DFT results

Cu3 N1 in #221, Sc atom occupying a Cu lattice site (ScCu), 1 in 24 / vdW-DF-cx (remark: doubtful: it includes the strain energy of another functional's geometry) / substitution energy -1.22 eV
ordered W0.5Mo0.5S0.5Se1.5, In atom occupying a W lattice site (InW) in a sheet, 1 in 6 / HSE06+SOC (remark: doubtful) / ionization potential 5.84 eV
N4 Ta1 W3 in #25, Mo atom occupying a W lattice site (MoW) (site 2 of 3), 1 in 12 / DFT-r2SCAN / density of states within about 0.4 eV of the Fermi level 0.434 states/eV per atom
Ge3 Hf3 Ti2 in #193, Bi atom occupying a Ge lattice site (BiGe), 1 in 12 / DFT-r2SCAN / density of states within about 0.4 eV of the Fermi level 0.543 states/eV per atom
YPd6Sb in P4/mmm, Pb substituting for Sb, 1 in 4 / PET-OMat-S (machine-learned potential) / substitution energy 0.30 eV
NaCl-type CdSe, Pb atom occupying a Cd lattice site (PbCd), 1 in 16 / TM (remark: doubtful: it includes the strain energy of another functional's geometry) / substitution energy -0.13 eV
ordered GaTe0.25Se0.5S0.25 in #156, Sb atom occupying a S lattice site (SbS), 1 in 4 / rev-vdW-DF2 (remark: doubtful) / substitution energy 1.74 eV
Co1 Ta1 in #63, (110)-oriented surface, 12.7 Å film / EAM (force field) / surface energy 2.11 J/m²
Ir2 Si1 in #62, (010)-oriented surface, 8.0 Å film / DFT-PBEsol / work function 5.15 eV
Co3 V1 in #221 / DFT-PBEsol / density of states within about 0.2 eV of the Fermi level 0.854 states/eV per atom / mean Fermi velocity 2.766 10⁵ m/s
MgAgAs-type LuPtSb, (110)-oriented surface, 11.4 Å film / HISS / calculated smallest direct gap 0.186 eV
Al3 Au1 Sc2 in #194, (10-10)-oriented surface, 4.6 Å film / BEEF-vdW / work function 3.81 eV
Ag2 Al2 Cu1 in #166, neutral Al vacancy (VAl), 35-atom cell / DFT-r2SCAN / density of states within about 0.4 eV of the Fermi level 0.303 states/eV per atom
Fe3 Mn2 Ni7 in #22 / DFT-PBEsol / density of states within about 0.4 eV of the Fermi level 1.152 states/eV per atom / spin polarisation near the Fermi level -15.20 % / shear modulus (Hill average) 85.46 GPa / Young's modulus (Hill average) 221.1 GPa / largest spin moment on one atom 2.885 μB / Poisson's ratio (Hill average) 0.294
In2 Pd1 Rh3 Y2 in #156, neutral Y-on-In antisite (YIn) (next to 6 Rh), 32-atom cell, from the pure elements / DFT-r2SCAN / defect formation energy -0.33 eV
Be1 Mg1 Te4 Zn2 in #156 / DFT-PBEsol / calculated widest gap near the Fermi level 1.652 eV / calculated gap between filled and empty levels 1.652 eV